1. cubic Sr2ZrPdO6 (No. 225): WC calculated band-gap energy 1.40 eV
2. monoclinic Ba3HfZr2As6 (No. 12), on the lattice of Ba3HfZr2P6: HISS calculated band-gap energy 0.00 eV
3. rhombohedral MnAgCu2 (No. 166), at 15 GPa: PBEsol+DMFT calculated band-gap energy 0.00 eV
4. Ru2Ge (P63/mmc): rMS-RPBEl calculated band-gap energy 0.00 eV